Calculated properties

In experiments on unstrained AgGaS2 (chalcopyrite, I-42d), the band gap is 2.55 eV. Within HSE06, tetragonal silver gallium sulfide (+3% biaxial strain in the (110) plane, other dimensions held) is found to have a computed band gap of 2.07 eV.
NbZn₂ (#139) was studied in HSE06, where its density of states within about 0.2 eV of the Fermi level equals 0.263 states/eV per atom, its mean Fermi velocity equals 7.742 10⁵ m/s, its shear modulus (Hill average) equals 68.36 GPa, its Young's modulus (Hill average) equals 173.7 GPa, its Poisson's ratio (Hill average) equals 0.270 and its longitudinal speed of sound in a polycrystal equals 5.199 km/s.
Within GFN1-xTB (tight binding), InGa3P3As (Amm2) is found to have a lowest optical phonon at the zone centre (negative if imaginary) of 49.37 cm⁻¹.
S₃Se₅ (#1) (at 4 GPa) was studied in M05-2X, where its computed smallest direct gap equals 4.582 eV.
Within SOGGA11, Fr₂I₆InY (#225) (remark: doubtful) is found to have a hole mass (harmonic mean over directions) of 2.836 m_e.
Hf₄N₄OS (#65) was studied in LDA (remark: doubtful), where its hole mass (harmonic mean over directions) equals 0.600 m_e.
BaClPtSr (#11) was studied in HSE06, where its density of states within about 0.2 eV of the Fermi level equals 0.294 states/eV per atom, its shear modulus (Hill average) equals 12.77 GPa, its Young's modulus (Hill average) equals 33.77 GPa, its Poisson's ratio (Hill average) equals 0.323, its longitudinal speed of sound in a polycrystal equals 2.843 km/s and its transverse speed of sound in a polycrystal equals 1.455 km/s.
lithium thioindate (#164) was studied in SevenNet-0 (machine-learned potential), where its elastic constant C44 equals 7.08 GPa, its Poisson's ratio (Hill average) equals 0.333, its longitudinal speed of sound in a polycrystal equals 3.911 km/s, its transverse speed of sound in a polycrystal equals 1.957 km/s and its elastic Debye temperature equals 243.3 K.